DFT results

gas-phase dissociative ionization e⁻ + Mo(O)MeCl → MoMeCl⁺ + O + 2 e⁻
functional: B2GP-PLYP-D3(BJ)//ωB97X-D3(BJ)
remark: not checked against measurements
0 K thermochemical limit for the reaction: 14.89 eV

gas-phase dissociative ionization e⁻ + InMe2(StBu) → InMe2 + StBu⁺ (rearranged) + 2 e⁻
functional: PBE0-D3(BJ)//ωB97X-D3(BJ)
remark: not checked against measurements
0 K thermochemical limit for the reaction: 9.43 eV

gas-phase dissociative electron attachment e⁻ + GeMe3(OH) → GeMe3⁻ + OH
functional: r2SCAN-D4//ωB97X-D3(BJ)
remark: not checked against measurements
0 K thermochemical limit for the reaction: 3.27 eV

gas-phase ion-pair formation e⁻ + Pt(MeCp)Me2 → PtMe2⁺ + MeCp⁻ + e⁻
functional: B2GP-PLYP-D3(BJ)//ωB97X-D3(BJ)
remark: not checked against measurements
0 K thermochemical limit for the reaction: 9.18 eV